Calculated properties

## trigonal AcScWO6 (P-31c, No. 163)
r2SCAN results
ab-plane effective electron mass: 3.1 m_e
electron effective mass along the c axis: 2.3 m_e